Computed values

r2SCAN+U+rVV10 run on trigonal Cs3Fe2Cl9 [P-3m1] finished: formation energy = -1.7 eV per atom